PBE predicts that the (001) surface of KRh2P2 in I4/mmm (another cut) has a surface energy of 0.50 J/m². r2SCAN predicts that the (211) surface plane of B2 TiNi in Pm-3m (spin polarization neglected) has a surface energy of 1.95 J/m². r2SCAN gives the (111) surface plane of ZrNbRu2 in Fm-3m a surface energy of 2.31 J/m². r2SCAN gives the (010) surface plane of TiPd in Cmcm a surface energy of 1.69 J/m². r2SCAN predicts that the (0001) surface of Ta2GaC in R3m has a surface energy of 2.53 J/m². r2SCAN gives the (110) surface plane of NbNiIr in Imm2 (spin polarization neglected) a surface energy of 2.12 J/m². r2SCAN predicts that the (001) surface plane of NbMoB2 in Amm2 has a surface energy of 3.28 J/m². r2SCAN predicts that the (001) surface plane of CeOs2B2C in I4/mmm has a surface energy of 1.83 J/m². r2SCAN gives the (10-10) surface plane of δ-Ni2Al3 (spin polarization neglected) a surface energy of 1.98 J/m². r2SCAN predicts that the (111) surface plane of YB2C2 in P4/mbm has a surface energy of 1.77 J/m². r2SCAN predicts that the (010) surface of CuGe2P3 in Cc has a surface energy of 0.88 J/m². r2SCAN gives the (100) surface of Ca2TiO4 in Fd-3m a surface energy of 0.93 J/m². r2SCAN predicts that the (221) surface plane of La3Sb in Pm-3m has a surface energy of 0.75 J/m². r2SCAN predicts that the (0001) surface plane of ScBeB in P63/mmc has a surface energy of 2.26 J/m². r2SCAN gives the (111) surface plane of Y2RhPd in Fm-3m a surface energy of 1.29 J/m². r2SCAN gives the (10-10) surface plane of HfTiIr2Sn2 in P-6 a surface energy of 1.65 J/m².